{"compound": "electron-induced dipolar dissociation of gaseous AlH2(CF3) into H⁻ and rearranged AlH(CF3)⁺", "method": "ωB97M-V//ωB97X-D3(BJ)", "remark": "not checked against measurements", "thermochemical onset at 0 K [eV]": 8.91}
{"compound": "NCO⁻ formation via the gas-phase ion-pair process Zn(NCO) + e → NCO⁻ + Zn⁺ + e", "method": "PBE0-D3(BJ)//ωB97X-D3(BJ)", "remark": "not checked against measurements", "thermochemical onset at 0 K [eV]": 7.88}
{"compound": "the gas-phase dissociative ionization e⁻ + Hf(O)H2 → HfH2 + O⁺ + 2 e⁻", "method": "B2GP-PLYP-D3(BJ)//ωB97X-D3(BJ)", "remark": "not checked against measurements", "thermochemical onset at 0 K [eV]": 21.70}
{"compound": "the gas-phase dissociative electron attachment e⁻ + AgCl(PH3) → Ag(PH3) + Cl⁻", "method": "ωB97M-V//ωB97X-D3(BJ)", "remark": "not checked against measurements", "thermochemical onset at 0 K [eV]": 0.80}
{"compound": "dipolar dissociation (DD) channel e⁻ + ClNO → O⁻ + [NCl]⁺ + e⁻ (gas phase)", "method": "ωB97M-V//ωB97X-D3(BJ)", "remark": "not checked against measurements", "thermochemical onset at 0 K [eV]": 14.61}
{"compound": "gas-phase dissociative ionization e⁻ + ZnCl(hfac) → Zn(hfac) + Cl⁺ + 2 e⁻", "system": "hfac: hexafluoroacetylacetonato", "method": "ωB97M-V//ωB97X-D3(BJ)", "remark": "not checked against measurements", "thermochemical onset at 0 K [eV]": 17.45}
{"compound": "gas-phase dissociative ionization e⁻ + Rh(allyl)3 → Rh(allyl)2 + allyl⁺ + 2 e⁻", "method": "B2GP-PLYP-D3(BJ)//ωB97X-D3(BJ)", "remark": "not checked against measurements", "thermochemical onset at 0 K [eV]": 10.44}
{"compound": "gas-phase dissociative ionization e⁻ + TaCl4(NEtMe) → TaCl4 + NEtMe⁺ (rearranged) + 2 e⁻", "method": "r2SCAN-D4//ωB97X-D3(BJ)", "remark": "not checked against measurements", "thermochemical onset at 0 K [eV]": 8.52}
{"compound": "the gas-phase dissociative ionization e⁻ + GeCl3(NC4H8) → GeCl3⁺ + NC4H8 + 2 e⁻", "system": "ligand: pyrrolidino", "method": "ωB97M-V//ωB97X-D3(BJ)", "remark": "not checked against measurements", "thermochemical onset at 0 K [eV]": 11.52}
{"compound": "dissociative ionization of gas-phase SiFBrI2 by electron impact to give SiBrI2⁺ + F + 2e⁻", "method": "B2GP-PLYP-D3(BJ)//ωB97X-D3(BJ)", "remark": "not checked against measurements", "thermochemical onset at 0 K [eV]": 13.42}
{"compound": "the gas-phase dissociative electron attachment e⁻ + TeCl(OEt) → TeCl⁻ + OEt", "method": "B2GP-PLYP-D3(BJ)//ωB97X-D3(BJ)", "remark": "not checked against measurements; a structure keeps a stray imaginary mode", "thermochemical onset at 0 K [eV]": -0.01}
{"compound": "gas-phase dissociative ionization e⁻ + AlMe3(NHMe2) → AlMe3 + HNMe2⁺ + 2 e⁻", "method": "B2GP-PLYP-D3(BJ)//ωB97X-D3(BJ)", "remark": "not checked against measurements", "thermochemical onset at 0 K [eV]": 9.36}
{"compound": "dissociative electron attachment to gas-phase RuCl3(OH) yielding RuCl2(OH)⁻ + Cl", "method": "r2SCAN-D4//ωB97X-D3(BJ)", "remark": "not checked against measurements", "thermochemical onset at 0 K [eV]": -0.01}
{"compound": "the gas-phase dissociative ionization e⁻ + CFBrI → CFI + Br⁺ + 2 e⁻", "method": "PBE0-D3(BJ)//ωB97X-D3(BJ)", "remark": "not checked against measurements", "thermochemical onset at 0 K [eV]": 14.05}
{"compound": "gas-phase dissociative ionization e⁻ + BBr3(PMe3) → BBr3 + PMe3⁺ + 2 e⁻", "method": "ωB97M-V//ωB97X-D3(BJ)", "remark": "not checked against measurements", "thermochemical onset at 0 K [eV]": 9.31}
{"compound": "gas-phase ion-pair formation e⁻ + Zn(NHMe)2 → Zn(NHMe)⁻ + NHMe⁺ (rearranged) + e⁻", "method": "B2GP-PLYP-D3(BJ)//ωB97X-D3(BJ)", "remark": "not checked against measurements", "thermochemical onset at 0 K [eV]": 8.00}
{"compound": "the gas-phase ion-pair formation e⁻ + AsMe3 → AsMe2⁺ + CH3⁻ + e⁻", "method": "ωB97M-V//ωB97X-D3(BJ)", "remark": "not checked against measurements", "thermochemical onset at 0 K [eV]": 10.45}
{"compound": "gas-phase dissociative ionization e⁻ + HfCp(NMe2)2 → HfCp(NMe2)⁺ (rearranged) + NMe2 + 2 e⁻", "method": "PBE0-D3(BJ)//ωB97X-D3(BJ)", "remark": "not checked against measurements", "thermochemical onset at 0 K [eV]": 9.23}
{"compound": "gas-phase ion-pair formation e⁻ + Ir(iPr-amd) → Ir⁻ + iPr-amd⁺ (rearranged) + e⁻", "system": "iPr-amd: N,N'-diisopropylacetamidinato", "method": "ωB97M-V//ωB97X-D3(BJ)", "remark": "not checked against measurements", "thermochemical onset at 0 K [eV]": 7.21}
{"compound": "gas-phase dissociative ionization e⁻ + GaH2(OMe) → GaH(OMe)⁺ + H + 2 e⁻", "method": "r2SCAN-D4//ωB97X-D3(BJ)", "remark": "not checked against measurements", "thermochemical onset at 0 K [eV]": 10.45}
{"compound": "dissociative ionization of gaseous WOCl4(AsH3) into WOCl3(AsH3) + Cl⁺ + 2 e⁻ by electron impact", "method": "r2SCAN-D4//ωB97X-D3(BJ)", "remark": "not checked against measurements", "thermochemical onset at 0 K [eV]": 15.82}
{"compound": "gas-phase dissociative ionization e⁻ + GeMe3(OH) → GeMe3⁺ + OH + 2 e⁻", "method": "B2GP-PLYP-D3(BJ)//ωB97X-D3(BJ)", "remark": "not checked against measurements", "thermochemical onset at 0 K [eV]": 10.82}
{"compound": "dipolar dissociation (DD) channel e⁻ + CHF2CH2 → F⁻ + [C2H3F]⁺ + e⁻ (gas phase)", "system": "parent molecule: 2,2-difluoroethyl radical", "method": "B2GP-PLYP-D3(BJ)//ωB97X-D3(BJ)", "remark": "not checked against measurements", "thermochemical onset at 0 K [eV]": 9.03}
{"compound": "dissociative ionization of gaseous SOBr2 into SOBr + Br⁺ + 2 e⁻ by electron impact", "method": "ωB97M-V//ωB97X-D3(BJ)", "remark": "not checked against measurements", "thermochemical onset at 0 K [eV]": 13.22}